Simulation summary

| crystal | space group | theory | bulk elastic modulus [GPa] |
|---|---|---|---|
| MgBeSi2N4 | I-4 | DFT-r2SCAN | 209 |